## TaRhP in Pnma, no. 62, (001) facet, 7.1 Å film
vdW-DF2 results
N(E) within ~0.2 eV of EF: 0.808 states/eV per atom

## PrMnGe in P4/nmm, no. 129
r²SCAN results
N(E) within ~0.2 eV of EF: 2.109 states/eV per atom
spin polarization P close to the Fermi level: 61.31 %
maximum spin magnetic moment on a single atom: 4.039 Bohr magnetons

## ZrPtZnIn in F-43m, no. 216
r2SCAN+SOC results
N(E) within ~0.2 eV of EF: 0.378 states/eV per atom
Fermi velocity averaged over the Fermi surface: 5.813 10⁵ m/s

## Sc2SiS, (11-20) film, about 7 Å thick ({110} on the underlying cubic axes)
HSEsol+SOC results
N(E) within ~0.2 eV of EF: 0.331 states/eV per atom

## Sc4HfN5 in Immm
r²SCAN results
N(E) within ~0.2 eV of EF: 0.137 states/eV per atom

## Ra2AuO3, (001) film, about 13 Å thick (on the ordered crystal's own axes), with Ca for the outermost Ra
GGA-PBEsol results
N(E) within ~0.2 eV of EF: 0.071 states/eV per atom

## Sc4PdAg3 in P4/mmm, no. 123, (110) facet, 4.7 Å film
HSE03 results
N(E) within ~0.2 eV of EF: 0.893 states/eV per atom

## PdAuIn2 in P4/mmm, no. 123, (110) facet, 4.7 Å film
DFT-LDA results
remark: doubtful: the k-mesh, or the interpolation on it, may be too coarse
N(E) within ~0.2 eV of EF: 0.303 states/eV per atom

## CoCu5Al in R3m, (11-20) surface, 5.1 Å film
r2SCAN+rVV10 results
remark: doubtful
N(E) within ~0.2 eV of EF: 0.398 states/eV per atom

## Mg4Zn3 in P6_3/m, no. 176, (10-11) facet, 7.7 Å film
HSE results
N(E) within ~0.2 eV of EF: 0.287 states/eV per atom

## Fe2PdNi6, (001) film, about 7 Å thick (on the ordered crystal's own axes)
HSE results
remark: doubtful: the cells may be in different spin or electronic states, so their differences needn't come from the stated change
N(E) within ~0.2 eV of EF: 0.263 states/eV per atom
spin polarization P close to the Fermi level: -8.95 %
maximum spin magnetic moment on a single atom: 3.426 Bohr magnetons

## MgPtNiAl in F-43m, no. 216, (110) facet, 4.3 Å film
r²SCAN results
remark: doubtful
N(E) within ~0.2 eV of EF: 0.527 states/eV per atom

## NbPd4 in I4/m, no. 87, (100) facet, 15.6 Å film
r2SCAN+rVV10 results
N(E) within ~0.2 eV of EF: 0.629 states/eV per atom

## TaSiP in P4/nmm, no. 129, (100) facet, 8.5 Å film
r²SCAN results
N(E) within ~0.2 eV of EF: 0.388 states/eV per atom

## orthorhombic barium vanadium sulfide, (110) facet, 23.0 Å film
AM05 results
N(E) within ~0.2 eV of EF: 0.627 states/eV per atom
spin polarization P close to the Fermi level: 76.76 %
maximum spin magnetic moment on a single atom: 0.569 Bohr magnetons

## VNbCSn in P-6m2, (11-20) surface, 6.3 Å film
HSE results
N(E) within ~0.2 eV of EF: 0.502 states/eV per atom